| compound | space group | theory | formation energy [eV/atom] |
|---|---|---|---|
| Sc3Rh2Ga9 | Immm | DFT-r2SCAN | -0.67 |
| AgScO2 | P63/mmc | DFT-r2SCAN | -2.51 |
| K4CdAs2 | R-3m | HSE06+D3 | -0.46 |
| CaBe13 | Fm-3c | DFT-r2SCAN | -0.10 |